Calculated properties

When a defect pair of N incorporated on the O sublattice and a Ga-site vacancy (NO–VGa) in indium gallium zinc oxide InGaZnO$_{4}$ (P2/m, no. 10) (ordered alloy) is calculated with HSE (remark: the host may rearrange around N_O–v_Ga(+2)), the net spin moment (charge +2) is 0 μB.

When ordered Ga$_{0.25}$Al$_{0.75}$N (Cm, no. 8) is calculated with r²SCAN, the volume is 11 Å³ per atom.

When N on S's site in Rb2S2 (P-62m) (site 2e at 0 0 0.32, in the growth that favours it most) is calculated with r²SCAN+rVV10 with HSE06 band edges, the formation energy with Fermi level at valence band top (charge +1) is 2.18 eV, the formation energy with Fermi level at valence band top (charge 0) is 3.34 eV and the formation energy with Fermi level at valence band top (charge -1) is 6.03 eV.

We ran r²SCAN+U on an AgMo$_{3}$O$_{14}$P$_{2}$(100) slab (P2$_{1}$/m, no. 11) (Ag termination above O) and found that its moment within spheres of topmost atoms (Mo) is 0.06 μB.